Task: estimate the WC result for HfNiTiW3 (R3m, no. 160) (remark: doubtful: it includes the strain energy of another functional's geometry).
Answer: HfTiNi4–HfTiW4 mixing energy (F-43m endmembers as reference) 115.9 meV atom⁻¹